[r2SCAN+rVV10] Ba6CuN2 (C2/m): average net Bader charge per Ba atom = 0.85 e, average net Bader charge per Cu atom = -1.40 e, average net Bader charge per N atom = -1.86 e
[r2SCAN+U] Ba2CoF6 (I4/mmm): average net Bader charge per Ba atom = 1.72 e, average net Bader charge per Co atom = 1.52 e, average net Bader charge per F atom = -0.83 e
[r2SCAN] RuSi (C2/m): average net Bader charge per Ru atom = -0.70 e, average net Bader charge per Si atom = 0.70 e
[r2SCAN] Co3Ni (Pmm2): average net Bader charge per Co atom = 0.06 e, average net Bader charge per Ni atom = -0.17 e
[r2SCAN+rVV10] Y2ScTe4 (C2/m): average net Bader charge per Y atom = 1.79 e, average net Bader charge per Sc atom = 1.55 e, average net Bader charge per Te atom = -1.28 e
[r2SCAN+U] NaNiCo2F8 (Cmmm): average net Bader charge per Na atom = 0.90 e, average net Bader charge per Ni atom = 1.53 e, average net Bader charge per Co atom = 1.80 e, average net Bader charge per F atom = -0.75 e
[r2SCAN+U] Ba2MnUO6 (Fm-3m): average net Bader charge per Ba atom = 1.60 e, average net Bader charge per Mn atom = 1.58 e, average net Bader charge per U atom = 2.89 e, average net Bader charge per O atom = -1.28 e
[r2SCAN] Ca2Ni2Sn3 (C2/m): average net Bader charge per Ca atom = 1.34 e, average net Bader charge per Ni atom = -0.71 e, average net Bader charge per Sn atom = -0.42 e
[r2SCAN] MnFeNiSi (F-43m): average net Bader charge per Mn atom = 0.61 e, average net Bader charge per Fe atom = -0.19 e, average net Bader charge per Ni atom = -0.44 e, average net Bader charge per Si atom = 0.03 e
[r2SCAN] Fe4Pd15Sb (P4/mmm): average net Bader charge per Fe atom = 0.85 e, average net Bader charge per Pd atom = -0.27 e, average net Bader charge per Sb atom = 0.65 e
[r2SCAN] Mg4PdZn2 (R-3m): average net Bader charge per Mg atom = 1.49 e, average net Bader charge per Pd atom = -2.16 e, average net Bader charge per Zn atom = -1.91 e
[r2SCAN] BaSrMg2 (Fm-3m): average net Bader charge per Ba atom = 0.88 e, average net Bader charge per Sr atom = 1.14 e, average net Bader charge per Mg atom = -1.01 e
[r2SCAN+rVV10] YScBiTe (R3m): average net Bader charge per Y atom = 1.55 e, average net Bader charge per Sc atom = 1.57 e, average net Bader charge per Bi atom = -1.68 e, average net Bader charge per Te atom = -1.44 e
[r2SCAN+rVV10] K2NaUTe4 (P2/m): average net Bader charge per K atom = 0.79 e, average net Bader charge per Na atom = 0.85 e, average net Bader charge per U atom = 1.79 e, average net Bader charge per Te atom = -1.05 e
[r2SCAN] La3Au3Zn8 (C2/m): average net Bader charge per La atom = 1.49 e, average net Bader charge per Au atom = -1.22 e, average net Bader charge per Zn atom = -0.10 e
[r2SCAN] TiVIrAl (F-43m): average net Bader charge per Ti atom = 1.36 e, average net Bader charge per V atom = 0.55 e, average net Bader charge per Ir atom = -3.52 e, average net Bader charge per Al atom = 1.61 e